First-principles data

Crystal & Space group & Method & Direction-averaged hole mass m$_{h}$ (harmonic mean) [m_e] \\
\hline
Ge2Sc2Te5 & P-3m1 & rev-vdW-DF2 & 0.615 \\
Zn$_{7}$S$_{6}$Se & R3m, rhombohedral & DFT-LDA & 0.394 \\